DFT results

NaBaCoH6 in F-43m, +3.38% shear strain between [110] and [001] / DFT-r2SCAN / computed smallest direct gap: 2.458 eV
In3Al3As4P2 in Cm, #8, at 1 GPa / GW (G0W0 from r2SCAN) / computed smallest direct gap: 1.821 eV